- chalcopyrite AgGaSe₂(110), slab thickness = 6.4 Å: HSE06@PBE calculated band gap E_g 2.47 eV [observed: bulk AgGaSe2 (chalcopyrite, I-42d): band gap = 1.8 eV (298 K, direct)]
- NiAg2Cu3 in C2/m, (100) surface, 4.0 Å film: r2SCAN meta-GGA electronic density of states near the Fermi level (within about 0.2 eV) 0.453 states/eV per atom
- ordered Al₀.₄Ga₀.₆P(100) in I-4m2, tetragonal, slab thickness = 7.8 Å: DFT (PBEsol) calculated direct band gap 1.720 eV
- W₃Mo₂Ru in Amm2, orthorhombic: r2SCAN meta-GGA (remark: doubtful: the cell and its end members may not have kept one structure) alloy formation enthalpy from the Amm2 parent compounds WMo and WRu 83.87 meV atom⁻¹